First-principles data

crystal & space group & method & result \\
\hline
LuAg(SO$_4$)$_2$ & No. 11 & DFT (r2SCAN) & distance between the nearest sulfur and oxygen atoms 1.46 angstrom; distance between the nearest lutetium and oxygen atoms 2.22 angstrom; distance between the nearest silver and oxygen atoms 2.30 angstrom \\
Sr$_5$In$_2$ & No. 72 & DFT (r2SCAN) & distance between the nearest strontium and indium atoms 3.40 angstrom \\
Ca$_3$Pt$_2$Al$_2$ & No. 57 & DFT (r2SCAN) & distance between the nearest platinum and aluminum atoms 2.52 angstrom; distance between the nearest calcium and platinum atoms 2.98 angstrom; distance between the nearest calcium and aluminum atoms 3.03 angstrom \\
K$_2$UB$_2$O$_7$ & No. 15 & DFT (r2SCAN) & distance between the nearest boron and oxygen atoms 1.35 angstrom; distance between the nearest uranium and oxygen atoms 1.84 angstrom; distance between the nearest potassium and oxygen atoms 2.72 angstrom \\
Mg(NH3)2Cl2 & Imma & r²SCAN+rVV10 & distance between the nearest nitrogen and hydrogen atoms 1.02 angstrom; distance between the nearest magnesium and nitrogen atoms 2.14 angstrom; distance between the nearest hydrogen and chlorine atoms 2.52 angstrom \\
RbHg$_2$InI$_4$ & No. 1 & r²SCAN+rVV10 & distance between the nearest indium and iodine atoms 2.71 angstrom; NN Hg–Hg separation 3.23 angstrom; distance between the nearest rubidium and iodine atoms 3.67 angstrom \\
La$_5$Si$_2$Te & No. 140 & DFT (r2SCAN) & NN Si–Si separation 2.71 angstrom; distance between the nearest lanthanum and silicon atoms 3.12 angstrom; distance between the nearest lanthanum and tellurium atoms 3.43 angstrom \\
Y$_4$AgAl$_3$ & No. 123 & DFT (r2SCAN) & distance between the nearest yttrium and aluminum atoms 3.12 angstrom; distance between the nearest yttrium and silver atoms 3.14 angstrom \\
Nb$_2$V$_5$Mo$_5$ & No. 12 & DFT (r2SCAN) & distance between the nearest vanadium and molybdenum atoms 2.62 angstrom; distance between the nearest niobium and molybdenum atoms 2.67 angstrom \\
Ba$_2$Zn$_3$Sn$_5$ & No. 72 & DFT (r2SCAN) & distance between the nearest zinc and tin atoms 2.68 angstrom; distance between the nearest barium and tin atoms 3.59 angstrom \\
SrCa2N & R-3m & r²SCAN+rVV10 & distance between the nearest calcium and nitrogen atoms 2.47 angstrom; NN Sr–Sr separation 3.71 angstrom \\
SrAg2PuCl8 & P-1 & r²SCAN+U & distance between the nearest silver and chlorine atoms 2.59 angstrom; distance between the nearest plutonium and chlorine atoms 2.62 angstrom; distance between the nearest strontium and chlorine atoms 2.80 angstrom \\
SrAu & P21/m & DFT (r2SCAN) & NN Au–Au separation 2.96 angstrom; distance between the nearest strontium and gold atoms 3.26 angstrom \\
VCoAs & No. 216 & DFT (r2SCAN) & distance between the nearest cobalt and arsenic atoms 2.38 angstrom; distance between the nearest vanadium and cobalt atoms 2.38 angstrom \\
SmInSnBr6 & P312 & r²SCAN+rVV10 & distance between the nearest samarium and bromine atoms 2.86 angstrom; distance between the nearest tin and bromine atoms 2.96 angstrom; distance between the nearest indium and bromine atoms 3.24 angstrom \\
YNi3Cu2 & P6/mmm & DFT (r2SCAN) & distance between the nearest nickel and copper atoms 2.42 angstrom; distance between the nearest yttrium and copper atoms 2.84 angstrom \\